Simulation summary

Within RPBE ΔSCF on r2SCAN+rVV10 geometries, a surface Co atom (bonded to 9 Co, and to Cl of the adsorbate; 0.1 Å above the adsorbate-free surface's top heavy atom; one of 4 alike) beside intact adsorbed MoOCl4 on bare Co(0001) (coverage 1.19 per nm²) (remark: its lab check passed, but had no case like this; at best metastable, as a reacted form is lower; about the mean of a spin-split line) is found to have a cobalt 2p3/2 core-electron binding energy shift (ΔCEBE) from the same level in the substrate of -0.22 eV.